Simulation summary

formula; space group; system; functional; remark; maximum atom-resolved spin moment [μB]
KPO₂H₂; C2/c; neutral vacancy on the H sublattice (VH), supercell of 24 atoms; DFT (LDA); doubtful: the result may have an error that comes from the set-up or the analysis; 0.196
Li₂CaHfF₈; I-4; neutral vacancy on the F sublattice (VF) (next to 1 Li), supercell of 24 atoms; vdW-DF; doubtful: differences from other cells or methods may come from unequal k-meshes, smearings or other settings; 0.356
CrSbSe₃; Pnma; -; r²SCAN+rVV10; -; 3.055
GdVO4; -; (100) film, about 7 Å thick, with S for the outermost O; DFT-PBEsol; -; 6.853
LaMoO₄; I4₁/amd; -; DFT (LDA); -; 0.621
CoC₁₄N₂H₁₈O₅; Pm; -; HLE17; -; 0.993
BaMnCO₃F₂; P6₃/m; -; DFT-PBEsol; -; 4.197
CrRu2Sn; R-3m; -; DFT-PBEsol; -; 2.328
Ba2RuO2Se2; C2/m; -; hybrid DFT (HSE06); -; 1.311
TiIrCoSi; F-43m; -; r²SCAN+rVV10; not the ground state; 1.650
Fr₂MgH₄; I4/mmm; neutral H self-interstitial (Hᵢ), supercell of 35 atoms; BLYP; doubtful: differences from other cells or methods may come from unequal k-meshes, smearings or other settings; 0.269
Sr₄HfCoO₈; Cmmm; -; DFT (r2SCAN); -; 0.853